Task: estimate the r²SCAN result for YRh4In (space group F-43m).
Answer: interband contribution to ε_2 at 3 eV 10 and interband contribution to ε_2 at 5 eV 8.2

Q: What does r²SCAN give for V4FeRh (space group P4/mmm)?
A: The interband contribution to ε_2 at 0.5 eV is 72, the interband contribution to ε_2 at 0.75 eV is 74, the interband contribution to ε_2 at 1 eV is 71, the interband contribution to ε_2 at 1.25 eV is 48, the interband contribution to ε_2 at 1.5 eV is 37 and the interband contribution to ε_2 at 2 eV is 33.

Task: estimate the r²SCAN result for Ti3MoPd2 (space group Cmmm).
Answer: interband contribution to ε_2 at 3 eV 17 and interband contribution to ε_2 at 5 eV 11

Task: estimate the r²SCAN result for YCo6Sn6 (space group P6/mmm).
Answer: interband contribution to ε_2 at 0.5 eV 49, interband contribution to ε_2 at 0.75 eV 37, interband contribution to ε_2 at 1 eV 28, interband contribution to ε_2 at 1.25 eV 21, interband contribution to ε_2 at 1.5 eV 20 and interband contribution to ε_2 at 2 eV 21

Task: estimate the r²SCAN result for Cu2FeGa (space group P4/mmm).
Answer: interband contribution to ε_2 at 3 eV 12 and interband contribution to ε_2 at 5 eV 9.0

Q: What does r²SCAN give for Ca3PdGa3 (space group C2/m)?
A: The interband contribution to ε_2 at 3 eV is 5.5 and the interband contribution to ε_2 at 5 eV is 5.6.

Task: estimate the r²SCAN result for LaNi3Ga2 (space group P6/mmm).
Answer: interband contribution to ε_2 at 3 eV 12 and interband contribution to ε_2 at 5 eV 8.1

Task: estimate the r²SCAN result for NbRhP2 (space group Pnma).
Answer: interband contribution to ε_2 at 3 eV 16 and interband contribution to ε_2 at 5 eV 14

Q: What does r²SCAN give for Rh2IrTe6 (space group C2/m)?
A: The interband contribution to ε_2 at 3 eV is 18 and the interband contribution to ε_2 at 5 eV is 7.0.

Task: estimate the r²SCAN result for Sr2Pt7 (space group R-3m).
Answer: interband contribution to ε_2 at 0.5 eV 85, interband contribution to ε_2 at 0.75 eV 52, interband contribution to ε_2 at 1 eV 44, interband contribution to ε_2 at 1.25 eV 37, interband contribution to ε_2 at 1.5 eV 34 and interband contribution to ε_2 at 2 eV 22

Q: What does r²SCAN give for Ag3Au4Ga (space group Immm)?
A: The interband contribution to ε_2 at 3 eV is 5.8 and the interband contribution to ε_2 at 5 eV is 4.5.

Q: What does r²SCAN give for La3Rh2Au2Ge4 (space group Immm)?
A: The interband contribution to ε_2 at 0.5 eV is 37, the interband contribution to ε_2 at 0.75 eV is 26, the interband contribution to ε_2 at 1 eV is 21, the interband contribution to ε_2 at 1.25 eV is 18, the interband contribution to ε_2 at 1.5 eV is 17 and the interband contribution to ε_2 at 2 eV is 16.

Task: estimate the r²SCAN result for Pd3Cu3Al2 (space group Pmmm).
Answer: interband contribution to ε_2 at 3 eV 8.9 and interband contribution to ε_2 at 5 eV 5.8

Task: estimate the r²SCAN result for PtCuAl (space group Fdd2).
Answer: interband contribution to ε_2 at 0.5 eV 19, interband contribution to ε_2 at 0.75 eV 27, interband contribution to ε_2 at 1 eV 32, interband contribution to ε_2 at 1.25 eV 34, interband contribution to ε_2 at 1.5 eV 31 and interband contribution to ε_2 at 2 eV 19

Q: What does r²SCAN give for Zr2TaC2 (space group C2/c)?
A: The interband contribution to ε_2 at 3 eV is 12 and the interband contribution to ε_2 at 5 eV is 10.

Q: What does r²SCAN give for Lu2RhIr (space group Fm-3m)?
A: The interband contribution to ε_2 at 0.5 eV is 122, the interband contribution to ε_2 at 0.75 eV is 71, the interband contribution to ε_2 at 1 eV is 48, the interband contribution to ε_2 at 1.25 eV is 26, the interband contribution to ε_2 at 1.5 eV is 20 and the interband contribution to ε_2 at 2 eV is 9.7.

Q: What does r²SCAN give for CrNi2Zn (space group P4/mmm)?
A: The interband contribution to ε_2 at 0.5 eV is 39, the interband contribution to ε_2 at 0.75 eV is 41, the interband contribution to ε_2 at 1 eV is 42, the interband contribution to ε_2 at 1.25 eV is 48, the interband contribution to ε_2 at 1.5 eV is 51 and the interband contribution to ε_2 at 2 eV is 34.

Q: What does r²SCAN give for SrRhZnSn2 (space group P4/nmm)?
A: The interband contribution to ε_2 at 0.5 eV is 60, the interband contribution to ε_2 at 0.75 eV is 36, the interband contribution to ε_2 at 1 eV is 29, the interband contribution to ε_2 at 1.25 eV is 21, the interband contribution to ε_2 at 1.5 eV is 17 and the interband contribution to ε_2 at 2 eV is 20.

Task: estimate the r²SCAN result for Ba2CaAu2 (space group P4/mbm).
Answer: interband contribution to ε_2 at 3 eV 1.7 and interband contribution to ε_2 at 5 eV 6.3

Q: What does r²SCAN give for LaPdPtIn2 (space group P4/nmm)?
A: The interband contribution to ε_2 at 0.5 eV is 79, the interband contribution to ε_2 at 0.75 eV is 57, the interband contribution to ε_2 at 1 eV is 37, the interband contribution to ε_2 at 1.25 eV is 17, the interband contribution to ε_2 at 1.5 eV is 15 and the interband contribution to ε_2 at 2 eV is 13.

Q: What does r²SCAN+rVV10 give for CaRh4Bi12 (space group Im-3)?
A: The interband contribution to ε_2 at 0.5 eV is 46, the interband contribution to ε_2 at 0.75 eV is 33, the interband contribution to ε_2 at 1 eV is 43, the interband contribution to ε_2 at 1.25 eV is 41, the interband contribution to ε_2 at 1.5 eV is 40 and the interband contribution to ε_2 at 2 eV is 30.

Task: estimate the r²SCAN result for LaCrMnC2 (space group I-4m2).
Answer: interband contribution to ε_2 at 0.5 eV 26, interband contribution to ε_2 at 0.75 eV 41, interband contribution to ε_2 at 1 eV 35, interband contribution to ε_2 at 1.25 eV 30, interband contribution to ε_2 at 1.5 eV 28 and interband contribution to ε_2 at 2 eV 16

Q: What does r²SCAN give for Sc3Mg3Pd2 (space group P-62m)?
A: The interband contribution to ε_2 at 0.5 eV is 95, the interband contribution to ε_2 at 0.75 eV is 76, the interband contribution to ε_2 at 1 eV is 41, the interband contribution to ε_2 at 1.25 eV is 28, the interband contribution to ε_2 at 1.5 eV is 24 and the interband contribution to ε_2 at 2 eV is 14.

Q: What does r²SCAN give for SrGaN (space group P4/nmm)?
A: The interband contribution to ε_2 at 0.5 eV is 0.01, the interband contribution to ε_2 at 0.75 eV is 0.49, the interband contribution to ε_2 at 1 eV is 20, the interband contribution to ε_2 at 1.25 eV is 12, the interband contribution to ε_2 at 1.5 eV is 5.7 and the interband contribution to ε_2 at 2 eV is 4.9.